Simulation summary

At the DFT (PBEsol) level, interstitial Ag in HfO2 (Pca21) (in the lowest form on its migration path) (remark: a rival form or path lies close; not checked against measurements) shows a lowest principal value of the elastic dipole tensor for q = +1, E<sub>F</sub> = E<sub>VBM</sub> (positive = expansive) of 18.6 eV, an intermediate principal value of the force dipole tensor (elastic dipole, positive for dilation of the crystal) in the +1 charge state, E<sub>F</sub> at the valence band top of 21.5 eV and a maximum eigenvalue of the elastic dipole tensor P<sub>ij</sub> for q = +1 and E<sub>F</sub> = E<sub>VBM</sub> (positive = expansive) of 27.7 eV. At the DFT (PBEsol) level, an interstitial oxygen atom in β-SiC (lowest-energy state along the hop path) (remark: depends on the cell's size; not checked against measurements) shows a minimum principal component of the elastic dipole tensor for q = 0 (positive = expansive) of 2.6 eV, a second-largest principal component of the elastic dipole tensor for charge state 0 (positive if the defect expands the lattice) of 5.3 eV and a largest eigenvalue of the defect force-dipole tensor at charge 0 (positive when the defect expands the lattice) of 33.2 eV. According to DD-r2SCAN, the carbon-hydrogen pair (C<sub>Si</sub>–H<sub>i</sub>) in Si (ground-state structure at each charge state q) has a lowest principal value of the elastic dipole tensor for q = +1, E<sub>F</sub> = E<sub>VBM</sub> (positive = expansive) of -10.0 eV, an intermediate principal value of the force dipole tensor (elastic dipole, positive for dilation of the crystal) in the +1 charge state, E<sub>F</sub> at the valence band top of -10.0 eV and a maximum eigenvalue of the elastic dipole tensor P<sub>ij</sub> for q = +1 and E<sub>F</sub> = E<sub>VBM</sub> (positive = expansive) of 1.7 eV. At the r2SCAN meta-GGA level, a substitutional boron impurity at the aluminum site in Al1 N1 (ground-state structure at each charge state q) (remark: not checked against measurements) shows a lowest principal value of the elastic dipole tensor for q = +1, E<sub>F</sub> = E<sub>VBM</sub> (positive = expansive) of -12.5 eV, an intermediate principal value of the force dipole tensor (elastic dipole, positive for dilation of the crystal) in the +1 charge state, E<sub>F</sub> at the valence band top of -7.7 eV and a maximum eigenvalue of the elastic dipole tensor P<sub>ij</sub> for q = +1 and E<sub>F</sub> = E<sub>VBM</sub> (positive = expansive) of 1.2 eV.